Simulation summary

Within r2SCAN+D3(BJ), KInP2S7 in C2 (at 2 GPa) (remark: doubtful) is found to have a harmonic average of the effective mass of holes over crystal directions of 1.193 m0.
NaS in Cmce (+1.5% shear strain between [100] and [010]) was studied in GGA-PBEsol (remark: doubtful: it relaxed to a cell whose proportions differ from the given one's by over 8%), where its harmonic average of the effective mass of holes over crystal directions equals 1.399 m0, its strain energy equals 0.253 meV/atom and its τ equals 0.262 GPa.
Within TASK, Rb₃NbSeTe₃ in #160 is found to have a harmonic average of the effective mass of holes over crystal directions of 0.987 m0.
Within r2SCAN+D3(BJ), Hf2Pt2S6TeSe in P1 is found to have a harmonic average of the effective mass of holes over crystal directions of 0.773 m0.
Hf4PdPtNi2Si4 in Pm was studied in AM05, where its harmonic average of the effective mass of holes over crystal directions equals 0.690 m0.
Ge₂CdBr₆ in #162 was studied in mBEEF, where its harmonic average of the effective mass of holes over crystal directions equals 1.370 m0.
Within GGA-PBEsol, ordered Ba₀.₅Sr₀.₅PbTe₂ in #10 is found to have a harmonic average of the effective mass of holes over crystal directions of 0.317 m0, a modulus of rigidity (Hill average) of 20.78 GPa, a VRH-averaged elastic modulus E of 52.87 GPa, a Poisson's ratio (Voigt–Reuss–Hill average) of 0.272 and a longitudinal sound velocity v_l (polycrystalline) of 3.179 km/s.
Within LAK, AgC₂N₃ (silver dicyanamide) in #63 (+1% axial strain in the [001] direction) (remark: doubtful) is found to have a harmonic average of the effective mass of holes over crystal directions of 1.123 m0.